monoclinic HfO2 (P2_1/c), Ta incorporated on the Hf sublattice next to H in an interstitial position, ground-state configuration in each charge state | HSE (remark: the pair may not be bound; not checked against measurements) | (+2/0) charge transition level above the VBM at -1.5% hydrostatic volume change 3.676 eV | (+2/0) charge transition level above the VBM at +1.5% hydrostatic volume change 3.668 eV | (+2/0) charge transition level above the VBM at -2% biaxial strain in the (001) plane 3.782 eV | (+2/0) charge transition level above the VBM at +2% biaxial strain in the (001) plane 3.606 eV | (+2/0) charge transition level above the VBM at -1% strain under uniaxial stress along [100] 3.698 eV | (+2/0) charge transition level above the VBM at +1% strain under uniaxial stress along [100] 3.626 eV